First-principles data

CdSnO3 [Pnma], Si substituting for Sn, 1 in 8; r2SCAN meta-GGA; a-axis length 5.542 Å; unit-cell parameter b 7.820 Å; length of lattice vector c 5.426 Å; average of the 6 shortest interatomic distances from the doping site 1.858 Å; relative change in mean atomic volume -2.974 %
K<sub>2</sub>HfTeO<sub>6</sub> [Fm-3m], niobium incorporated on the hafnium sublattice (Nb<sub>Hf</sub>), 1 in 4; r2SCAN meta-GGA (remark: doubtful); substitution energy E<sub>sub</sub> 3.4 eV
TaCoNi<sub>2</sub>, (100) film, about 7 Å thick; PBEsol+DMFT; long-time d-shell moment in the paramagnet (maximum over sites) 0.318 μ_B; highest instantaneous on-site magnetic moment of the d electrons 1.466 μ_B; m*/m<sub>band</sub> 1.489
Zn<sub>3</sub>Al<sub>2</sub>Se<sub>6</sub> [R3], iodine incorporated on the selenium sublattice (I<sub>Se</sub>) (site 1 of 4), 1 in 24; HSE06 hybrid DFT; computed widest gap in the density of states around E<sub>F</sub> 2.826 eV; computed energy gap between occupied and unoccupied states 0.000 eV
Ir<sub>3</sub>Si, (101) film, about 11 Å thick; r2SCAN meta-GGA; average DOS within approximately ±0.2 eV of the Fermi level 0.700 states/eV per atom
Y<sub>3</sub>NiAl<sub>3</sub>Ge<sub>2</sub> [P-62m], (10-10) face, 6.0 Å film; DFT (PBEsol); average DOS within approximately ±0.2 eV of the Fermi level 0.406 states/eV per atom
Pd<sub>2</sub>Au<sub>4</sub>In<sub>3</sub>, (001) film, about 8 Å thick (on the ordered crystal's own axes); WC; WF 4.6 eV
Rh<sub>4</sub>NiZn [C2/m], (100) face, 13.0 Å film; DFT (PBEsol); average DOS within approximately ±0.2 eV of the Fermi level 1.582 states/eV per atom
ordered Cs<sub>0.5</sub>Na<sub>0.5</sub>MgSb [P4mm], neutral sodium vacancy (V<sub>Na</sub>), 24-atom cell, from the pure elements; PET-MAD-S 1.6 (machine-learned potential); formation enthalpy 1.2 eV
Mn<sub>3</sub>Co [Fm-3m], (110) face, 4.0 Å film; DFT (PBEsol) (remark: doubtful); WF 4.7 eV
PtCu5 [Cm], Li substituting for Cu (site 5 of 5), 1 in 30; r2SCAN meta-GGA; substitution energy E<sub>sub</sub> -0.5 eV
LiCaAs [P4/nmm]; r2SCAN meta-GGA; average electron effective mass 0.25 m0
ordered ZnSe<sub>0.25</sub>Te<sub>0.75</sub> [Pmm2], neutral tellurium vacancy (V<sub>Te</sub>) (site 1 of 2), 32-atom cell, from the pure elements; HSE06 hybrid DFT; formation enthalpy 3.3 eV
Hf6CuZn5 [Immm], (001) surface, 13.8 Å film; DFT (PBEsol); average DOS within approximately ±0.2 eV of the Fermi level 0.839 states/eV per atom
YAl [Cmcm], (001) surface, 6.6 Å film; rev-vdW-DF2; average DOS within approximately ±0.2 eV of the Fermi level 0.689 states/eV per atom
silicon dioxide (SiO<sub>2</sub>) [P1]; DFT (PBEsol); a-axis length 4.953 Å; unit-cell parameter b 7.135 Å; length of lattice vector c 7.139 Å